Calculated properties

Formula	System	Theory	Remark	EB(Hf 4f7/2) − EB(substrate Hf 4f7/2) [eV]	Initial-state contribution to the Hf 4f7/2 core-level shift relative to the substrate peak [eV]	Final-state term of ΔEB(Hf 4f7/2) relative to the substrate peak [eV]
hydroxylated m-HfO2(-111) with terminal and bridging OH coverages of 2.3 and 2.3 nm⁻²	surface Hf atom (bonded to 6 O, and to N of the adsorbate; 1.5 Å below the adsorbate-free surface's top heavy atom; one of 2 alike) beside intact adsorbed SiH2(NHtBu)2, surface coverage 0.76 nm⁻²	r2SCAN ΔSCF on r2SCAN+rVV10 geometries	its lab check passed, but had no case like this; less sure for a transition metal in a compound	-0.05	-0.09	0.04